We ran DFT-r2SCAN on NbFeGe (space group Pnma) and found that its lattice constant a is 6.288 Å, its lattice constant b is 3.846 Å, its lattice constant c is 7.001 Å, its density is 8.684 g/cm³, its mean distance to the nearest neighbour is 2.451 Å and its shortest distance between two atoms is 2.346 Å.
We ran DFT-r2SCAN on Fe_Pt in tetragonal PtBaGe3 (space group I4mm) (1 in 5) and found that its substitution energy is 2.62 eV.
We ran DFT-r2SCAN on orthorhombic HfNi2Si(0 0 1) surface (space group Pmma) (6.0 Å film) and found that its work function is 4.21 eV.
When Ni_Fe in L12 Pd3Fe (12.5% Ni) is calculated with DFT-PBEsol (remark: doubtful: the k-mesh, or the interpolation on it, may be too coarse), the net spin moment of the cell is 30.62 μB.
When Ta substituting for Sc in Sc2Pt9Ni (space group P4/mmm) (1 in 4) is calculated with vdW-DF2 (remark: doubtful), the net spin moment of the cell is 1.756 μB and the largest spin moment on one atom is 0.509 μB.
When the (100) surface of MoPt3 (space group I4/mmm) (3.9 Å film) is calculated with DFT-HSE06, the density of states within about 0.2 eV of the Fermi level is 0.469 states/eV per atom.
When tetragonal PdRhSrP2(1 0 0) surface (space group I-4m2) (6.2 Å film) is calculated with DFT-r2SCAN, the mean distance to the nearest neighbour is 2.497 Å, the distance between the film's outermost nuclei is 4.550 Å and the shortest distance between two atoms is 2.317 Å.
When neutral V_Al (next to 2 As and 2 Sb) in orthorhombic Al2In3AsSb4 (space group Imm2) (30-atom cell) is calculated with r2SCAN+D4 (remark: doubtful: the moment doesn't fit the electron count, so bands are partly filled on this k-mesh), the net spin moment of the cell is 1.115 μB and the largest spin moment on one atom is 0.199 μB.
We ran DFT (LDA) on orthorhombic CuYS2(0 0 1) surface (space group P2_12_12_1) (12.4 Å film) and found that its ionization energy is 5.68 eV.
When the (11-20) surface of La2ZnVO6 (space group R-3) (5.6 Å film) is calculated with DFT-r2SCAN (remark: doubtful: the result may have an error that comes from the set-up or the analysis), the largest spin moment on one atom is 0.764 μB.
We ran DFT-HSE06 on Br_P in triclinic Y6SbP2Se3 (space group P-1) (1 in 6) and found that its substitution energy is 1.77 eV.
When rhombohedral V3ZrC4(11-20) surface (space group R-3m) (4.5 Å film) is calculated with DFT-r2SCAN, the surface energy is 3.14 J/m2.
We ran MS1 on neutral V_Ti (next to 4 Ge, 6 Si and 4 Ta) in monoclinic Ta2Ti2Ge3Si5 (space group C2) (24-atom cell, from the pure elements) (remark: doubtful: it includes the strain energy of another functional's geometry) and found that its formation energy is 3.45 eV.
We ran DFT-PBEsol on cubic Sr2NF(0 0 1) surface (space group Fd-3m) (5.3 Å film) and found that its surface energy is 0.49 J/m2.
When hexagonal CuUGe (space group P-6m2) is calculated with DFT-r2SCAN, the density of states within about 0.2 eV of the Fermi level is 1.322 states/eV per atom, the mean Fermi velocity is 1.267 10⁵ m/s, the spin polarisation near the Fermi level is 83.85 % and the largest spin moment on one atom is 2.449 μB.
When orthorhombic AlYN2(0 1 0) surface (space group Pna2_1) (7.0 Å film) is calculated with DFT-HSE06, the calculated band gap is 2.97 eV.
We ran MACE-MPA-0 (machine-learned potential) on orthorhombic Sn6Ni2Co2Y (space group Fmm2) and found that its volume is 19.3 Å³/atom.
When the (101) surface of MgHf4Zn (space group P4/mmm) (12.2 Å film) is calculated with DFT-r2SCAN, the mean distance to the nearest neighbour is 2.963 Å, the distance between the film's outermost nuclei is 11.05 Å and the shortest distance between two atoms is 2.846 Å.
We ran HSE06+D3 on trigonal GaInSeTe (space group P3m1) and found that its calculated smallest direct gap is 0.737 eV.
We ran DFT-r2SCAN on neutral V_O (next to 1 Fe and 1 Ta) in orthorhombic TaFePb2O6 (space group Amm2) (30-atom cell, from the pure elements) (remark: not the ground state; doubtful: the run may have ended in a false, metastable or unconverged electronic or spin state) and found that its formation energy is 4.43 eV.
When Pb_Cu in stannite SnCoCu2Se4 (1 in 8) is calculated with SCAN+rVV10 (remark: doubtful), the net spin moment of the cell is 0.093 μB and the largest spin moment on one atom is 2.280 μB.
We ran DFT-r2SCAN on Zn_Sn in Cu3Au-type SnPt3 (25% Zn) and found that its lattice constant a is 3.992 Å, its mean distance from the doped site to its 12 nearest neighbours is 2.795 Å and its change in volume per atom is -2.487 %.
We ran OFR2 on trigonal MoZrSeTe3 (space group P3m1) and found that its density of states within about 0.4 eV of the Fermi level is 0.360 states/eV per atom.
When Na6Ca3Ge3Se2Br16 (space group P1) (far pair) is calculated with DFT-PBEsol, the interaction energy of the pair (negative for attraction) is -0.437 eV.